Calculated properties

HSE06 on r2SCAN geometries predicts that an In atom (bonded to 5 O at 2.09 to 2.31 Å) in a-InGaZnO₄ at a low density of 5.24 g/cm³ (non-defective cell, melt-quench realization 5) (remark: such values missed their lab check, which had only other elements; a learned potential made the glass) has a quadrupole coupling C_Q of ¹¹⁵In of -198 MHz.
LAK on r2SCAN geometries gives an In atom (bonded to 7 O; to 6 O without the defect; 2.71 Å from the defect) at interstitial H (charge -1; as a hydroxyl; nearest metals Ga at 2.4 Å, In at 2.7 Å, In at 2.7 Å, In at 2.8 Å and In at 2.8 Å) in amorphous In-Ga-Zn-O (In:Ga:Zn = 2:1:1) (remark: such values missed their lab check, which had only other elements; a learned potential made the glass; metals trap two of the electrons, and in HSE06 such forms are almost never as stable as charge +1) a quadrupole coupling C_Q of ¹¹⁵In of -143 MHz.